DFT results

HSE run on orthorhombic CrRuP (space group Pnma) finished: theoretical lowest direct bandgap = 0.50 eV
HSE run on triclinic C₁₇H₁₆O₂S (space group P-1) finished: theoretical lowest direct bandgap = 3.88 eV, theoretical band gap with SOC = 3.87 eV
r²SCAN run on MgZrS3 (space group P21/m) finished: theoretical lowest direct bandgap = 1.42 eV
HSE run on rhombohedral NdSb₅O₁₂ (space group R-3m) (remark: 4f levels left out) finished: theoretical lowest direct bandgap = 4.93 eV, theoretical band gap with SOC = 4.68 eV, theoretical direct band gap with SOC = 4.92 eV
HSE run on KBa2USe5 (space group Immm) finished: theoretical lowest direct bandgap = 1.58 eV
GW (G₀W₀@r2SCAN) run on triclinic Ba₂(C₃O₃N₃)(OCN) (space group P-1) finished: theoretical lowest direct bandgap = 6.99 eV, quasiparticle weight at the valence band maximum = 0.79, renormalisation factor Z at the conduction-band minimum = 0.83, theoretical band gap with SOC = 6.94 eV, theoretical direct band gap with SOC = 6.99 eV
HSE run on Sn4SiS6 (space group Cc) finished: theoretical lowest direct bandgap = 1.95 eV, theoretical band gap with SOC = 1.88 eV, theoretical direct band gap with SOC = 1.93 eV
r2SCAN+rVV10 run on orthorhombic osmium oxypentafluoride (OsOF₅) (space group Pnma) finished: theoretical lowest direct bandgap = 1.30 eV, theoretical band gap with SOC = 1.12 eV
HSE run on monoclinic C₂H₆ClCuSe (space group P2₁/c) finished: theoretical lowest direct bandgap = 4.13 eV, theoretical band gap with SOC = 4.09 eV
HSE run on K2AcNpTe4 (space group P2/m) finished: theoretical lowest direct bandgap = 1.97 eV
HSE run on trigonal Li₃CeSb₂ (space group P-3m1) finished: theoretical lowest direct bandgap = 0.91 eV
r2SCAN+rVV10 run on C3H14F5N (space group P-1) finished: theoretical lowest direct bandgap = 8.37 eV
HSE run on tetragonal BaHfOS₂ (space group P4/mmm) finished: theoretical lowest direct bandgap = 2.18 eV, theoretical band gap with SOC = 2.02 eV, theoretical direct band gap with SOC = 2.09 eV
HSE run on monoclinic Ba₃Al₂S₆ (space group C2/c) finished: theoretical lowest direct bandgap = 4.05 eV, theoretical band gap with SOC = 4.02 eV
HSE run on triclinic ZnIn₂Te₂Se₂ (space group P1) finished: theoretical lowest direct bandgap = 1.62 eV, theoretical band gap with SOC = 1.46 eV, theoretical direct band gap with SOC = 1.46 eV
HSE run on Sr2MnTe2F2 (space group P-4m2) finished: theoretical lowest direct bandgap = 2.93 eV, theoretical band gap with SOC = 2.57 eV
HSE run on Na2TlAg3Cl6 (space group C2/m) finished: theoretical lowest direct bandgap = 3.95 eV, theoretical band gap with SOC = 3.38 eV, theoretical direct band gap with SOC = 3.82 eV
HSE run on trigonal P₂TeO₆F₂ (space group P-3) finished: theoretical lowest direct bandgap = 5.07 eV, theoretical band gap with SOC = 4.67 eV, theoretical direct band gap with SOC = 4.67 eV
HSE run on trigonal CsNiRhF₆ (space group P312) finished: theoretical lowest direct bandgap = 4.63 eV
HSE run on cubic Fr₂LiPuBr₆ (space group Fm-3m) finished: theoretical lowest direct bandgap = 3.49 eV
HSE run on tetragonal Zn₃BeS₄ (space group I-42m) finished: theoretical lowest direct bandgap = 4.00 eV, theoretical band gap with SOC = 3.98 eV
HSE run on CaC2-type strontium dicarbide finished: theoretical lowest direct bandgap = 3.80 eV, theoretical band gap with SOC = 2.94 eV
r2SCAN+rVV10 run on monoclinic C₁₉H₁₈O₂ (space group Cc) finished: theoretical lowest direct bandgap = 3.26 eV
HSE run on monoclinic Sr₂PtTiO₆ (space group P2₁/c) finished: theoretical lowest direct bandgap = 2.65 eV, theoretical band gap with SOC = 2.55 eV, theoretical direct band gap with SOC = 2.58 eV